We ran HSE06-D3(BJ)//r2SCAN+rVV10 on the reaction Si3H8 → SiH(SiH3)2* + H* on clean p(2×2)-reconstructed Si₀.₅Ge₀.₅(100) surface with asymmetric dimers (1.22 nm² surface unit cell) (remark: not checked against measurements; one random arrangement of the alloy) and found that its reaction energy to the adsorbed products, relative to the separated reactants is -2.75 eV. We ran rev-vdW-DF2//r2SCAN+rVV10 on the reaction O-H* + Y(MeCp)3 → O-Y(MeCp)2* + MeCpH (Y(MeCp)3 = tris(methylcyclopentadienyl)yttrium) at a full inhibitor layer of (dimethylamino)trimethylsilane (bound by SiMe3(NMe2) + H* → SiC3H9* + C2H7N; 2.5 per nm²) on amorphous HfO₂ with 6.7 OH/nm² (1.19 nm² surface unit cell) (remark: not checked against measurements; a surface atom is drawn up, over an unknown barrier; one patch of a glass that a learned potential made) and found that its reaction energy to the adsorbed products, relative to the separated reactants is 1.13 eV and its reaction energy between isolated reactants and isolated products is 1.80 eV. We ran rev-vdW-DF2//r2SCAN+rVV10 on the reaction Ru(dmbd)(CO)3 → Ru(dmbd)(CO)2* + CO (Ru(dmbd)(CO)3 = tricarbonyl(2,3-dimethylbutadiene)ruthenium) on TiN(111) terminated by a full O overlayer where the next N plane would sit, with one H per three O (0.93 nm² surface unit cell) (remark: not checked against measurements) and found that its reaction energy between isolated reactants and isolated products is 1.89 eV. We ran r2SCAN+rVV10 on the reaction MoCl5 → MoCl4* + Cl* at a full inhibitor layer of phenylphosphonic acid (bound by PhPO3H2 + OH* → PC6H6O3* + H2O; 3.6 per nm²), less one molecule per cell, on amorphous Al2O3 with 7.2 OH per nm² (1.11 nm² cell) (remark: not checked against measurements; one patch of a glass that a learned potential made; the reference layer relaxed to a lower form; the slab has a lower form) and found that its reaction energy to the adsorbed products, relative to the separated reactants is 0.59 eV. We ran optB88-vdW//r2SCAN+rVV10 on the reaction CoCp(CO)2 → Co(C5H5)(CO)* + CO* (CoCp(CO)2 = dicarbonyl(cyclopentadienyl)cobalt) on bare Cu(111) (0.88 nm² cell) (remark: not checked against measurements; a structure isn't fully relaxed) and found that its reaction energy to the adsorbed products, relative to the separated reactants is -1.08 eV. When the reaction Ru(dmbd)(CO)3 → Ru(dmbd)(CO)2* + CO (Ru(dmbd)(CO)3 = tricarbonyl(2,3-dimethylbutadiene)ruthenium) on Si(100)(2×1) saturated with one NH₂/H pair per dimer (all NH₂ on one side of the row) (1.18 nm² surface unit cell) is calculated with ωB97M-V//r2SCAN+rVV10 (remark: not checked against measurements), the reaction energy to the adsorbed products, relative to the separated reactants is 0.30 eV, the reaction energy between isolated reactants and isolated products is 0.43 eV and the reaction energy for desorption of the gaseous product is 0.13 eV. When the reaction Mo(CO)6 → MoC4O4* + CO* + CO* on bare WC(0001), W termination (0.88 nm² surface unit cell) is calculated with r2SCAN+rVV10 (remark: not checked against measurements; other bonds change too), the reaction energy from the separated reactants to the adsorbed products, with the surface annealed is -5.55 eV. When the reaction O-H* + Ru(EtCp)2 → O-Ru(EtCp)* + EtCpH (Ru(EtCp)2 = bis(ethylcyclopentadienyl)ruthenium) on (3 OH + 1 H₂O) per 4 top Ga atoms on GaN(0001) (1.05 nm² surface unit cell) is calculated with rev-vdW-DF2//r2SCAN+rVV10 (remark: not checked against measurements; the polar slab has an unscreened field; the slab has a lower form), the reaction energy to the adsorbed products, relative to the separated reactants is 0.98 eV and the reaction energy between isolated reactants and isolated products is 0.89 eV. When the reaction O-H* + Ru(acac)2(CO)2 → O-Ru(acac)(CO)2* + Hacac (Ru(acac)2(CO)2 = bis(acetylacetonato)dicarbonylruthenium) at a full inhibitor layer of acetic acid (bound by AcOH + OH* → C2H3O2* + H2O; 0.7 per nm²) on methylated a-SiO₂ slab modeling SiOCH, bearing 2.8 Si-CH₃ groups and 1.4 OH groups per nm² (1.45 nm² surface unit cell) is calculated with optB88-vdW//r2SCAN+rVV10 (remark: not checked against measurements; one patch of a glass that a learned potential made; the slab may have a lower form), the reaction energy to the adsorbed products, relative to the separated reactants is 0.24 eV and the reaction energy between isolated reactants and isolated products is 1.32 eV. When the reaction C11H26NSi* → C8H17* + C3H9NSi* at a full inhibitor layer of (dimethylamino)dimethyl(octyl)silane (bound by SiMe2(nOct)(NMe2) → SiC11H26N* + CH3*; 1.3 per nm²) on bare W(110) (1.48 nm² cell) is calculated with RPBE//r2SCAN+rVV10 (remark: r2SCAN+rVV10 missed its lab check on layers' densities and losses; the products may lie far above their lowest places), the energy change of reaction, with the products still adsorbed is -0.21 eV. We ran optB88-vdW//r2SCAN+rVV10 on the reaction O-[C6H11]* + HfCl4 → O-HfCl3* + [C6H11]Cl* at a full inhibitor layer of 3-hexyne (bound by hexyne + H* → C6H11*; 2.8 per nm²), less one molecule per cell, on OH-terminated wz-CoO(0001), 5.7 bridge-bonded OH per nm², a model for cobalt's native oxide (1.40 nm² surface unit cell) (remark: not checked against measurements; other bonds change too; this method nearly closes the oxide's gap) and found that its reaction energy to the adsorbed products, relative to the separated reactants is -1.48 eV. We ran RPBE//r2SCAN+rVV10 on the reaction butanal → C4H7O* + H* (by C-H scission, on the surface's metal atoms) on bare TaN(100) (cubic, distorted) (1.54 nm² surface unit cell) (remark: not checked against measurements; a structure isn't fully relaxed; its electronic state is in doubt; the ideal slab's distortion is peculiar to this cell) and found that its reaction energy to the adsorbed products, relative to the separated reactants is -0.96 eV. When the reaction C4H9S* + H2 → BuSH + H* at a full inhibitor layer of butanethiol (bound by BuSH + OH* → C4H9S* + H2O; 4.1 per nm²) on a-MoO₃ surface (4.1 OH nm⁻²) representing the native oxide of molybdenum (1.46 nm² surface unit cell) is calculated with HSE06-D3(BJ)//r2SCAN+rVV10 (remark: r2SCAN+rVV10 missed its lab check on layers' densities and losses; one patch of a glass that a learned potential made), the reaction energy to the adsorbed products, relative to the separated reactants is 1.12 eV, the reaction energy between isolated reactants and isolated products is 1.81 eV and the reaction energy for desorption of the gaseous product is 0.69 eV. We ran r2SCAN+rVV10 on the reaction O-[C5H13O2Si]* + MoCl5 → O-MoCl4* + [C5H13O2Si]Cl at a full inhibitor layer of trimethoxy(propyl)silane (bound by Si(nPr)(OMe)3 + H* → SiC5H13O2* + CH4O; 1.6 per nm²) on amorphous Ta₂O₅ with 4.7 OH/nm² (1.27 nm² surface unit cell) (remark: not checked against measurements; one patch of a glass that a learned potential made; the slab has a lower form) and found that its reaction energy to the adsorbed products, relative to the separated reactants is -0.69 eV and its reaction energy between isolated reactants and isolated products is -0.19 eV. We ran RPBE//r2SCAN+rVV10 on the reaction RuO4 → RuO3* + O* on TiC(100) (clean surface) (1.21 nm² surface unit cell) (remark: not checked against measurements) and found that its reaction energy to the adsorbed products, relative to the separated reactants is -2.86 eV. We ran optB88-vdW//r2SCAN+rVV10 on the reaction Ru(dmpd)* + H2 → RuH* + Hdmpd on Cu2O(100) with 5.6 bridging OH per nm² (a model of copper's native oxide), carrying the product of O-H* + Ru(dmpd)2 → O-Ru(dmpd)* + Hdmpd (1.43 nm² surface unit cell) (remark: not checked against measurements; the precursor's own reaction is doubtful; the reference surface relaxed to a lower form) and found that its reaction energy to the adsorbed products, relative to the separated reactants is -0.13 eV, its reaction energy between isolated reactants and isolated products is 2.50 eV, its reaction energy including product desorption, relative to the separated reactants, with the surface annealed is 1.90 eV and its reaction energy for desorption of the gaseous product is 2.63 eV. When the reaction [C12H28NSi]* + MoO2Cl2 → Cl* + [C12H28NSi]MoO2Cl* at a full inhibitor layer of (dimethylamino)dimethyl(octyl)silane (bound by SiMe2(nOct)(NMe2) → SiC12H28N* + ½ H2; 2.6 per nm²) on pristine Mo(110) (1.54 nm² surface unit cell) is calculated with rev-vdW-DF2//r2SCAN+rVV10 (remark: not checked against measurements), the reaction energy to the adsorbed products, relative to the separated reactants is -0.42 eV. We ran RPBE//r2SCAN+rVV10 on the reaction C4H7O* + H2O → butanal + OH* at a full inhibitor layer of butanal (bound by butanal → C4H7O* + ½ H2; 6.1 per nm²) on pristine Co(0001) (1.47 nm² surface unit cell) (remark: r2SCAN+rVV10 missed its lab check on layers' densities and losses) and found that its reaction energy to the adsorbed products, relative to the separated reactants is 1.74 eV and its reaction energy including product desorption, relative to the separated reactants, with the surface annealed is -0.93 eV. We ran rev-vdW-DF2//r2SCAN+rVV10 on the reaction RuCp2 → Ru(C5H5)* + C5H5* (RuCp2 = bis(cyclopentadienyl)ruthenium) on (0001) facet of wurtzite-type ZnO bearing 5.6 bridging hydroxyl (OH) groups per square nanometer (1.08 nm² surface unit cell) (remark: not checked against measurements; the polar slab has an unscreened field) and found that its reaction energy to the adsorbed products, relative to the separated reactants is 0.87 eV. When the reaction O-H* + HfCl4 → O-HfCl3* + HCl at a full inhibitor layer of butanethiol (bound by BuSH + OH* → C4H9S* + H2O; 5.8 per nm²) on OH-terminated hexagonal La₂O₃(0001) at a coverage of 10.0 OH nm⁻² (1.20 nm² surface unit cell) is calculated with HSE06-D3(BJ)//r2SCAN+rVV10 (remark: not checked against measurements; other bonds change too; the slab has a lower form; the surface has many forms, and lower ones may exist), the reaction energy between isolated reactants and isolated products is 0.80 eV. We ran HSE06-D3(BJ)//r2SCAN+rVV10 on the reaction Ru(EtCp)* + H2 → RuH* + EtCpH on amorphous WO3 with 4.1 OH per nm² (a model of tungsten's native oxide), carrying the product of O-H* + Ru(EtCp)(dmpd) → O-Ru(EtCp)* + Hdmpd (1.46 nm² surface unit cell) (remark: not checked against measurements; one patch of a glass that a learned potential made; the precursor's own reaction is doubtful) and found that its reaction energy to the adsorbed products, relative to the separated reactants is 0.09 eV and its reaction energy including product desorption, relative to the separated reactants, with the surface annealed is 2.94 eV. We ran optB88-vdW//r2SCAN+rVV10 on the reaction RuO4 → RuO3* + O* on pristine Ru(10-10) (0.92 nm² surface unit cell) (remark: not checked against measurements; its electronic state is in doubt; other bonds change too; r2SCAN+rVV10's magnetism here may be an artefact) and found that its reaction energy to the adsorbed products, relative to the separated reactants is -6.85 eV. When the reaction MoCl5 → MoCl3* + Cl* + Cl* (in which further bonds part too) on bare tetragonal W2N(001), of the β-Mo2N type (1.46 nm² cell) is calculated with rev-vdW-DF2//r2SCAN+rVV10 (remark: not checked against measurements; its electronic state is in doubt; other bonds change too; the slab has a lower form), the reaction energy from the separated reactants to the adsorbed products, with the surface annealed is -7.48 eV. When the reaction Ru(acac)2* + H2 → RuH(acac)* + Hacac on AlN(0001), with NH2 on three in four of the top Al atoms and NH3 on the rest, carrying the product of N-H* + Ru(acac)3 → N-Ru(acac)2* + Hacac (1.00 nm² surface unit cell) is calculated with r2SCAN+rVV10 (remark: not checked against measurements; the gaseous product is hardly bound there; the polar slab has an unscreened field; the precursor's own reaction is doubtful), the reaction energy to the adsorbed products, relative to the separated reactants is 0.88 eV. We ran optB88-vdW//r2SCAN+rVV10 on the reaction O-[C3H9Si]* + Ru(EtCp)2 → O-Ru(EtCp)* + [C3H9Si]EtCp (Ru(EtCp)2 = bis(ethylcyclopentadienyl)ruthenium) at a full inhibitor layer of (dimethylamino)trimethylsilane (bound by SiMe3(NMe2) + H* → SiC3H9* + C2H7N; 2.3 per nm²), less one molecule per cell, on hydroxylated rutile SnO₂(110), with 4.7 terminal OH and 4.7 bridging OH per nm² (1.29 nm² surface unit cell) (remark: not checked against measurements; a product has no bond to the surface, and might desorb; may be too low, as electrons probably enter the slab's coarsely sampled conduction band; other bonds change too; sensitive to the slab's thickness) and found that its reaction energy between isolated reactants and isolated products is 3.80 eV. We ran optB88-vdW//r2SCAN+rVV10 on the reaction [C4H9S]* + Ru(EtCp)2 → EtCp* + [C4H9S]Ru(EtCp) (Ru(EtCp)2 = bis(ethylcyclopentadienyl)ruthenium) at a full inhibitor layer of butanethiol (bound by BuSH + OH* → C4H9S* + H2O; 3.8 per nm²), less one molecule per cell, on disordered RuO₂/Ru(0001) with 3.8 OH nm⁻², a stand-in for ruthenium's native oxide (1.57 nm² surface unit cell) (remark: not checked against measurements; its electronic state is in doubt; one patch of a glass that a learned potential made; the reference layer relaxed to a lower form) and found that its reaction energy between isolated reactants and isolated products is 3.14 eV. We ran HSE06-D3(BJ)//r2SCAN+rVV10 on the reaction Si-H* + HfCp(NMe2)3 → Si-NMe2* + HfH(C5H5)(NMe2)2 (HfCp(NMe2)3 = (cyclopentadienyl)tris(dimethylamido)hafnium) on β-Si₃N₄(0001) with 6.0 Si-H/nm² and 6.0 NH/nm² (1.50 nm² surface unit cell) (remark: not checked against measurements) and found that its reaction energy to the adsorbed products, relative to the separated reactants is -0.89 eV, its reaction energy between isolated reactants and isolated products is 0.12 eV and its reaction energy for desorption of the gaseous product is 1.01 eV.